rev-vdW-DF2 run on monoclinic Ca₄LuB₃O₁₀ in No. 8, Ge atom occupying a B lattice site (site 2 of 2), 1 in 6 finished: net μ_spin per cell = 1 μB, maximum site-projected spin moment = 0.288 μB
LDA run on tetragonal Na₆S₂O₉ in No. 139, neutral missing S atom, 34-atom cell finished: net μ_spin per cell = 6 μB, maximum site-projected spin moment = 1.405 μB
r2SCAN+rVV10 run on tetragonal Mg₃BN₃ in No. 123, Pt atom occupying a B lattice site, 1 in 8 finished: net μ_spin per cell = 3 μB, maximum site-projected spin moment = 0.575 μB
LDA run on AlBNP in P3m1, Zn substituting for B, 1 in 9 (remark: doubtful) finished: net μ_spin per cell = 0.000 μB, maximum site-projected spin moment = 0.000 μB
HSE06 run on monoclinic Mg₃Cd₃S₅Se in No. 6, Ag atom occupying a Mg lattice site (site 3 of 3), 1 in 6 (remark: doubtful) finished: net μ_spin per cell = 1 μB
rVV10 run on monoclinic Ta₂CrS₆ in No. 12, neutral missing Ta atom, 36-atom cell finished: net μ_spin per cell = 10.94 μB, maximum site-projected spin moment = 2.529 μB
vdW-DF-C09 run on alpha-V₂O₅ in No. 59, As atom occupying an O lattice site (2-fold site), 1 in 20 finished: net μ_spin per cell = 5 μB, maximum site-projected spin moment = 0.909 μB
PBEsol run on Ba3NiGe2O8 in P-3m1, F substituting for O (5-fold site), 1 in 16 finished: net μ_spin per cell = 3 μB, maximum site-projected spin moment = 1.351 μB